Computed values

Task: estimate the r2SCAN+rVV10 result for an Au-on-Mo substitution in 3R-moly disulfide (remark: this charge state isn't settled).
Answer: Q<sub>Bader</sub>(Au), q = +1 0.31 e, Q<sub>Bader</sub>(Au), q = 0 0.31 e and Q<sub>Bader</sub>(Au), q = -1 0.31 e